Calculated properties

Task: estimate the rev-vdW-DF2 result for an adlayer of chd on Rh(100) (1.16 nm² cell, chd: 1,3-cyclohexadiene) (remark: not checked against measurements; at best metastable in rev-vdW-DF2; a forced packing, past saturation).
Answer: average adsorption energy per adsorbate at a coverage of 5.2 nm⁻² (negative if bound) -0.29 eV

Q: What does RPBE//rev-vdW-DF2 give for Mo(321) slab with a MoO2 adsorbate layer (1.11 nm² cell) (remark: not checked against measurements; at best metastable in rev-vdW-DF2)?
A: The average adsorption energy per adsorbate at a coverage of 9.0 nm⁻² (negative if bound) is -4.82 eV and the average adsorption energy per adsorbate at a coverage of 10.8 nm⁻² (negative if bound) is -3.97 eV.

Task: estimate the r2SCAN+rVV10//rev-vdW-DF2 result for a layer of adsorbed NO on aluminum-terminated NiAl (100) (1.0 nm² cell) (remark: not checked against measurements; the surface itself rearranges; at best metastable in rev-vdW-DF2).
Answer: average adsorption energy per adsorbate at a coverage of 11.0 nm⁻² (negative if bound) -3.51 eV